With PBEsol ΔSCF on r2SCAN+rVV10 geometries, we obtain for a surface Al atom (bonded to 3 N, and to Cl of the adsorbate; level with the adsorbate-free surface's top heavy atom; Al-N 1.88 to 1.94 Å, Al-adsorbate Cl 2.33 Å; one of 2 alike) beside the adsorbed product of the step TiCl4 → TiCl3* + Cl* on clean (101̄0)-oriented AlN surface (adsorbate coverage of 1.08 per nm²) (remark: its lab check passed, but had no case like this; the product may have lower forms) a core-level Al 2p3/2 binding-energy shift (relative to the substrate's own line) of 1.23 eV.
With r2SCAN ΔSCF on r2SCAN+rVV10 geometries, we obtain for an Al atom (in C4H10AlO; bonded to O and C, and to 3 O of the surface) of the adsorbed product of the step O-H* + AlMe2(OiPr) → O-AlMe(OiPr)* + CH4 on hydroxylated α-Al₂O₃(0001) slab carrying 15.3 bridging OH groups per square nanometer of surface (adsorbate coverage of 0.73 per nm²) (remark: its lab check passed, but had no case like this; the product may have lower forms) a core-level Al 2p3/2 binding-energy shift (relative to the substrate's own line) of 0.01 eV, an initial-state part of the Al 2p3/2 shift (relative to the substrate's own line) of -0.20 eV and a final-state (screening) part of the Al 2p3/2 shift (relative to the substrate's own line) of 0.21 eV.